Computed values

α′-gallium(III) sulfide(010) slab (#9), 6.4 Å thick; DFT (LDA); ionization potential (IP) 6.1 eV
Al3P2As(010) slab (#44), 17.8 Å thick; DFT-PBE; ionization potential (IP) 5.5 eV
cadmium selenide, (10-10) slab, thickness ≈ 15 Å, S substituted for the outermost Se; PBE+D3(BJ); ionization potential (IP) 5.8 eV
PbCdSTe (R3m), (11-20) surface, 8.5 Å film; RPBE; ionization potential (IP) 5.2 eV
HfSSe, neutral Hf-site vacancy (V_{Hf}) (next to 1 S and 5 Se) in a sheet, 27 atoms per supercell; DFT-HSE06 (remark: doubtful); ionization potential (IP) 6.5 eV
B1 magnesium oxide(110) slab, 9.0 Å thick; PBE0@PBE; ionization potential (IP) 6.4 eV; vs measured: MgO (Fm-3m): ionisation energy = 9.1 eV (UPS)
Al2GaP2As(11-20) slab (#156), 5.9 Å thick; PW91; ionization potential (IP) 5.5 eV
BiSbSe3(100) slab (#62), 5.8 Å thick; PBEsol+D3(BJ); ionization potential (IP) 5.3 eV
WMoS2Te2 (#6), two-dimensional crystal, layer count 1; optB88-vdW (remark: doubtful); ionization potential (IP) 5.1 eV
Zn3S2Se (Imm2), (010) surface, 5.8 Å film; HSE06@PBE; ionization potential (IP) 6.4 eV
rhombohedral Bi2Se3 (R-3m), sheet, 2 layers; r²SCAN+D3(BJ); ionization potential (IP) 5.9 eV
wurtzite indium nitride(10-10) slab, 9.2 Å thick; vdW-DF-C09; ionization potential (IP) 5.1 eV